Calculated properties

Q: What does HSE06 give for Ca6SnO8 [Fm-3m, #225] (at 1.5 GPa)?
A: The V/N is 14.3 Å^3/atom.